With r2SCAN+U, we obtain for the sodium copper iron oxide Na2CuFe2O6 in C2 a theoretical VBM–CBM gap of 0.44 eV.
With DD-RSH-CAM with spin-orbit coupling, we obtain for LiBaYSe3 in P21/m a theoretical VBM–CBM gap of 2.64 eV.
Calculations on the manganese iron oxide MnFeO3 in Cc with HSE06 hybrid DFT yield a theoretical VBM–CBM gap of 2.67 eV.
Calculations on the sodium mercury indium telluride NaHg2InTe4 in I-42m with HSE06 hybrid DFT yield a theoretical VBM–CBM gap of 0.89 eV.
Calculations on the lithium copper niobium sulfide LiCu2NbS4 in I-4 with r2SCAN meta-GGA yield a theoretical VBM–CBM gap of 0.85 eV.
With r2SCAN meta-GGA, we obtain for ScAuBe in P63/mmc (no spin) a theoretical VBM–CBM gap of 0.00 eV.
Calculations on tetragonal perovskite KCrF3 with HSE06 hybrid DFT yield a theoretical VBM–CBM gap of 3.46 eV.
With HSE06 hybrid DFT, we obtain for Sr2TiReO6 in P4/mmm a theoretical VBM–CBM gap of 2.38 eV.